crystal, symmetry, system, method, surface energy γ [J/m^2]
IrSn2, "Fm-3m, cubic", "(100) face, half a plane of Ir termination above 2 Sn", r²SCAN, 1.38
LuAuSi, P-6m2, "(0001) surface, ending in half a plane of Lu over Au", r²SCAN, 1.54
CsMnF4, "P4/n, tetragonal", "(001) face, half a plane of Cs termination above Cs", r2SCAN+U, 0.34
titanium monoselenide, "Pnma, orthorhombic", "(001) face, Se termination above Ti", r²SCAN, 0.98